Simulation summary

| Crystal | Symmetry | Theory | Magnetization M [μB/atom] |
|---|---|---|---|
| Hf-Mn-Ni compound HfMn2Ni9 | P4/mmm, tetragonal | DFT (PBEsol) | 0.71 |